Computed values

1. FeSb2Se4 (C2/m): r²SCAN+rVV10 mean Bader basin volume (Fe) 12.3 Å³, mean Bader basin volume (Sb) 23.7 Å³, mean Bader basin volume (Se) 29.4 Å³
2. K2YPuSe4 (P2/m): r²SCAN+rVV10 shifted to the HSE06 gap calculated onset above band gap 0.24 eV, onset of direct absorption at 10 per μm 3.47 eV, direct absorption at 589 nm 0.12 per μm, efficiency of an ideal solar cell 0.5 μm thick by direct absorption 15.7 %
3. Sn₃Nb₂Sc₄C₃ (C2/c, #15): r2SCAN mean Bader basin volume (Sc) 10.6 Å³, mean Bader basin volume (Nb) 14.9 Å³, mean Bader basin volume (Sn) 29.2 Å³, mean Bader basin volume (C) 15.2 Å³
4. TiTl₂I₂Cl₄ (I4/mmm, #139): r²SCAN with spin–orbit coupling valence spin splitting 0.00 meV, valence spin splitting coefficient α 0.00 eV Å, conduction spin splitting 0.00 meV, conduction spin splitting coefficient α 0.00 eV Å
5. Ru₄SrAs₁₂ skutterudite: r2SCAN formation energy -0.48 eV/atom
6. Rh₅V (Cmmm, #65): r2SCAN electrons per atom (filled shells, V 3d) 3.7, band centre from the Fermi level (filled shells, V 3d) -2.39 eV, electrons per atom (filled shells, Rh 4d) 8.2, band centre from the Fermi level (filled shells, Rh 4d) -3.06 eV
7. Ga₁₂NiNd₂ (P4/nbm, #125): r2SCAN electrons per atom (filled shells, Nd 5d) 2.2, band centre from the Fermi level (filled shells, Nd 5d) -2.75 eV, electrons per atom (filled shells, Ni 3d) 8.9, band centre from the Fermi level (filled shells, Ni 3d) -2.38 eV, electrons per atom (filled shells, Ga 4s) 1.0, band centre from the Fermi level (filled shells, Ga 4s) -6.74 eV
8. Al₉FeLa (P6₃/mmc, #194): r2SCAN mean Bader basin volume (La) 23.4 Å³, mean Bader basin volume (Fe) 32.8 Å³, mean Bader basin volume (Al) 15.1 Å³
9. C₁₁H₁₀N₂O₅ (P1̄, #2): r²SCAN+rVV10 distance to the next valence band 0.00 eV
10. C₁₀H₁₀N₄PtS₄ (P1̄, #2): r²SCAN+rVV10 shifted to the HSE06 gap refractive index at 589 nm (at 6° from b) 1.23, refractive index at 589 nm (at 11° from a) 1.56, refractive index at 589 nm (nearly perpendicular to the ab plane) 2.91
11. 24R-SiC (R3m, #160): r2SCAN bulk modulus 228 GPa [experimental value: SiC (phase not stated): bulk modulus 224 GPa]
12. Bi₂YbCaRb₂ (P4̄m2, #115): r²SCAN+rVV10 gap slope with pressure 57.2 meV/GPa, calculated gap slope with log volume -1.08 eV, calculated least direct gap slope with log volume -1.14 eV, hydrostatic bulk modulus 18.8 GPa
13. C₁₃H₁₃F₃O₃S (Cc, #9): r²SCAN+rVV10 volume 10.0 Å³/atom
14. Al₂GaZnLa (I4̄m2, #119): r2SCAN mean Bader basin volume (La) 23.6 Å³, mean Bader basin volume (Zn) 21.6 Å³, mean Bader basin volume (Ga) 25.3 Å³, mean Bader basin volume (Al) 15.8 Å³
15. Ca2IrAu3Ga4 (P-4m2): r2SCAN reflectance (450 nm) 54 %, reflectance (550 nm) 66 %, reflectance (633 nm) 66 %, reflectance (650 nm) 66 %
16. Nb2FePt (P4/mmm): r2SCAN Curie Weiss temperature 276 K
17. ZrScGe₄ (Amm2, #38): r2SCAN interband ε2 (0.5 eV) 58, interband ε2 (0.75 eV) 31, interband ε2 (1 eV) 35, interband ε2 (1.25 eV) 37, interband ε2 (1.5 eV) 33, interband ε2 (2 eV) 23
18. AcYTl₂S₄ (P2/m, #10): r²SCAN+rVV10 calculated band gap 1.88 eV
19. Bi₂PtLi (P3̄m1, #164): r2SCAN absorption of a small sphere in water (400 to 700 nm) 17 μm²/μm³, absorption of a small sphere in water (700 to 1350 nm) 4.1 μm²/μm³
20. FePd3Al4 (P4/mmm): r2SCAN (remark: With all its spins parallel, the crystal lies 100 meV per spin above this order in r2SCAN, which is far less than in the model. So its spins don't follow the model, and none of these values can be relied on) mean field temperature 777 K, Curie Weiss temperature -1130 K
21. Tl3Bi2Cl9 (P321): r²SCAN+rVV10 volume 31.3 Å³/atom
22. SnNb6S8 (P-3): r2SCAN electrons per atom (filled shells, Sn 5s) 1.9, band centre from the Fermi level (filled shells, Sn 5s) -7.04 eV, electrons per atom (filled shells, Sn 5p) 1.8, electrons per atom (filled shells, Nb 4d) 4.2, band centre from the Fermi level (filled shells, Nb 4d) -3.16 eV, electrons per atom (filled shells, S 3p) 4.5
23. BiSc₂Y₂P (I4mm, #107): r2SCAN mean Bader basin volume (Y) 20.2 Å³, mean Bader basin volume (Sc) 15.1 Å³, mean Bader basin volume (Bi) 41.8 Å³, mean Bader basin volume (P) 31.8 Å³
24. K4V2O5S2 (C2/m): r2SCAN hole mass (along b) 1.8 m_e, hole mass (along a) 4.6 m_e
25. PdCu₂K₃F₉ (P4/mmm, #123): r2SCAN energy above hull 26 meV/atom, cohesive energy 3.76 eV/atom, density 4.16 g/cm³
26. Y₈CSe₄S₃ (R3̄m, #166): r2SCAN electrons per atom (filled shells, Y 4d) 2.1, electrons per atom (filled shells, C 2p) 3.4, band centre from the Fermi level (filled shells, C 2p) -2.69 eV, electrons per atom (filled shells, Se 4p) 4.7, band centre from the Fermi level (filled shells, Se 4p) -4.76 eV, electrons per atom (filled shells, S 3p) 4.6
27. PuBaRb₂F₈ (I4̄m2, #119): r²SCAN+U volume 18.7 Å³/atom
28. TiSbS₄ (P2/m, #10): r²SCAN+rVV10 band centre from the Fermi level (filled shells, S 3p) -3.02 eV
29. RuPrGe (P4/nmm, #129): r2SCAN permittivity at 633 nm (ε1) 8.6, permittivity at 633 nm (ε2) 17
30. CuPS (Pnma, #62): r2SCAN states at the Fermi level per eV per atom of its element (Cu 3d) 0.012, states at the Fermi level per eV per atom of its element (P 3p) 0.051, states at the Fermi level per eV per atom of its element (S 3p) 0.018
31. MnNi₂Ge (P4/mmm, #123): r2SCAN log moment slope with log volume 0.60, hydrostatic bulk modulus 161 GPa
32. Ta₇Se₁₂ (C2/m, #12): r²SCAN+rVV10 states at the Fermi level 0.38 per eV per atom